First-principles data

[r²SCAN] C vacancy near the interface of SiO2 on 4H-SiC(11-20), 6.8 Å into the 4H-SiC from interface 2, at a site bonded to 4 Si (remark: one site in one model; a metastable level in HSE06; the same calculation in HSE06 missed its lab check): transition level above valence band of 4H-SiC (0/-1) = 2.35 eV, transition level above valence band of 4H-SiC (-1/-2) = 2.35 eV